Computed values

ωB97M-V/SMD//B3LYP-D4 run on Ge-Si bond breaking by H2O, with assistance from H3PO4, in the water-solvated Ge(SiH3)3-SiH3 cluster model of SiGe, 3 further explicit waters, etchant at 1 mol/L, direct path with no adduct (remark: this method missed its lab check) finished: Gibbs energy of the reactant complex relative to the separated reactants (25 °C) = 34.2 kJ/mol, Gibbs energy of the transition state relative to the separated reactants (Ge-O forms, Ge-Si breaks and H transfer, 25 °C) = 199.2 kJ/mol, Gibbs energy of the product complex relative to the separated reactants (25 °C) = 48.3 kJ/mol
rev-vdW-DF2 run on atomic I adsorbed on Al/Ir-terminated IrAl(110) precovered with 4.9 I per nm², 1.02 nm² cell finished: net Bader charge on the adsorbate = -0.38 e, work function change on adsorption = 0.18 eV, highest harmonic wavenumber of the adsorbate = 117 cm-1
HSE06 run on rhombohedral BaTiO3 (R3m, no. 160), Ca dopant on a Ti site (Ca_Ti) finished: distance from the Ca atom to its nearest neighbour, O (charge 0) = 2.21 Å, displacement of the Ca atom from the lattice site (charge 0) = 0.16 Å, distance from the Ca atom to its nearest neighbour, O (charge -2) = 2.21 Å, displacement of the Ca atom from the lattice site (charge -2) = 0.14 Å
r2SCAN run on amorphous In-Ga-Zn oxide (In:Ga:Zn = 3:1:1), O atom (bonded to 3 In and 1 Ga; 3.01 Å from the defect) at an O vacancy (charge +2; the missing O was bonded to 3 In and 1 Zn; nearest metals In at 2.2 Å, In at 2.4 Å, Zn at 2.7 Å, In at 2.7 Å and Zn at 2.9 Å) (remark: such values missed their lab check; a learned potential made the glass) finished: quadrupole coupling C_Q of ¹⁷O = 1.25 MHz, field-gradient asymmetry η = 0.51